Computed values

DFT-r2SCAN run on lanthanum zirconate pyrochlore finished: G = 89 GPa, E = 228 GPa [experiment: shear modulus = 94.2 GPa (pyrochlore, ceramic, 298 K, fully dense value, ultrasonic pulse-echo), Young's modulus = 238.8 GPa (pyrochlore, ceramic, 298 K, fully dense value, ultrasonic pulse-echo)]
DFT-r2SCAN run on Hf2ZnC (space group P63/mmc) finished: G = 79 GPa, E = 198 GPa
DFT-r2SCAN run on CoIn8 (space group I422, no. 97) finished: G = 13 GPa, E = 35 GPa
r²SCAN+U run on SrCu3Mn4O12 (space group Im-3, no. 204) finished: G = 131 GPa, E = 328 GPa
DFT-r2SCAN run on lithium aluminide (space group Pm-3m, no. 221) finished: G = 27 GPa, E = 67 GPa
DFT-r2SCAN run on Ta3NbC (space group C2/m) finished: G = 85 GPa, E = 225 GPa
DFT-r2SCAN run on Li2In5 (space group C2/m) finished: G = 15 GPa, E = 39 GPa
DFT-r2SCAN run on Li3Cu2Zn4 (space group P-3m1, no. 164) finished: G = 35 GPa, E = 91 GPa
DFT-r2SCAN run on BaPdBi (space group Pnma) finished: G = 21 GPa, E = 54 GPa
DFT-r2SCAN run on LiHfPd (space group P4/nmm) finished: G = 41 GPa, E = 103 GPa
r²SCAN+rVV10 run on MgTi2O4 (space group Cmcm, no. 63) finished: G = 104 GPa, E = 267 GPa
DFT-r2SCAN run on Pb2TeO5 (space group C2/c, no. 15) finished: G = 35 GPa, E = 92 GPa
DFT-r2SCAN run on NaLaTa2O7 (space group I-4m2, no. 119) finished: G = 46 GPa, E = 118 GPa
DFT-r2SCAN run on La6CoSn2 (space group Amm2, no. 38) finished: G = 23 GPa, E = 59 GPa
DFT-r2SCAN run on YNi2Al3 (space group P6/mmm, no. 191) finished: G = 78 GPa, E = 194 GPa
DFT-r2SCAN run on Ti5AlSb2 (space group I4/mcm) finished: G = 72 GPa, E = 182 GPa
DFT-r2SCAN run on magnesium silicofluoride (space group R-3, no. 148) finished: G = 45 GPa, E = 92 GPa
DFT-r2SCAN run on NaAg6Al6 (space group Immm, no. 71) finished: G = 31 GPa, E = 83 GPa
r²SCAN+U run on Cu2Co(AsO4)2 (space group P-1, no. 2) finished: G = 37 GPa, E = 94 GPa
r²SCAN+U run on ZnCo3Fe8O16 (space group P-4m2, no. 115) finished: G = 73 GPa, E = 192 GPa
DFT-r2SCAN run on cadmium orthogermanate (space group R-3, no. 148) finished: G = 15 GPa, E = 40 GPa
r²SCAN+rVV10 run on CuGa3As2Te2 (space group P-4m2, no. 115) finished: G = 36 GPa, E = 91 GPa
DFT-r2SCAN run on Bi3InTa4O16 (space group P1, no. 1) finished: G = 63 GPa, E = 161 GPa
DFT-r2SCAN run on MgIrF6 (space group R-3) finished: G = 29 GPa, E = 66 GPa
DFT-r2SCAN run on Ti6Ni7 (space group R-3m, no. 166) finished: G = 87 GPa, E = 225 GPa
DFT-r2SCAN run on In2Te2S (space group Imm2, no. 44) finished: G = 12 GPa, E = 30 GPa
DFT-r2SCAN run on Ti3Mn (space group Fm-3m, no. 225) finished: G = 52 GPa, E = 130 GPa
DFT-PBEsol run on ScGaO3 (space group C2/m, no. 12) finished: G = 65 GPa, E = 171 GPa
r²SCAN+U run on Li2BiNi3O8 (space group P4332, no. 212) finished: G = 37 GPa, E = 101 GPa
DFT-r2SCAN run on TaMn2B4 (space group Immm, no. 71) finished: G = 217 GPa, E = 511 GPa
DFT-r2SCAN run on Ta2CrB2 (space group P4/mbm, no. 127) finished: G = 224 GPa, E = 536 GPa
DFT-PBEsol run on MnP-type palladium monogermanide finished: G = 52 GPa, E = 139 GPa